Within DFT-PBEsol, W replacing Si at the (011) twin boundary in NiSi with the MnP structure (1 solute atom per 0.66 nm²) (remark: not checked against measurements) is found to have a segregation energy at the most stable site, relative to a substitutional site in bulk NiSi (negative = favorable segregation) of -0.02 eV.